DFT results

Task: estimate the r2SCAN meta-GGA result for a neutral vacancy on the O sublattice (site 3 of 6) in ordered Zr₀.₇₅Hf₀.₂₅O₂ (Pmm2, orthorhombic) (simulation box of 24 atoms).
Answer: largest displacement of a host atom 0.091 Å

Task: estimate the DFT-LDA result for a neutral As-on-P antisite defect (site 1 of 4) in Ga₄AlP₄As (Cm, monoclinic) (simulation box of 30 atoms).
Answer: calculated maximum gap around the Fermi energy 1.431 eV and calculated E_LUMO − E_HOMO 1.431 eV